formula; space group; theory; E_form [eV per atom]
yttrium cobalt carbide (YCoC); P4₂/mmc; r²SCAN; -0.4
BaYO(BO₃); P2₁/c; HSE06; -3.2